DFT results

- CoZr4N2 in Cmcm: r2SCAN DOS at EF 0.42 per eV per atom
- SnMnTi in P6_3/mmc: r2SCAN DOS at EF 0.59 per eV per atom
- Zr15N16 in P-1: r2SCAN DOS at EF 0.29 per eV per atom
- Rh4CrMo in Amm2: r2SCAN DOS at EF 0.89 per eV per atom
- Al9Ag4Ba in I4/mcm: r2SCAN DOS at EF 0.39 per eV per atom
- AlSrBa in I4mm: r2SCAN DOS at EF 0.68 per eV per atom
- Zr2P in Pnma: r2SCAN DOS at EF 0.77 per eV per atom
- WTi2P2 in P4/mbm: r2SCAN DOS at EF 0.50 per eV per atom
- WRh2O6 in P4_2/mnm: r2SCAN DOS at EF 0.028 per eV per atom
- Au2NiSc in I-4m2: r2SCAN DOS at EF 0.32 per eV per atom
- Nb2Ta8Hf in C2/m: r2SCAN DOS at EF 1.34 per eV per atom
- Al3Pt4Ti in Pmma: r2SCAN DOS at EF 0.42 per eV per atom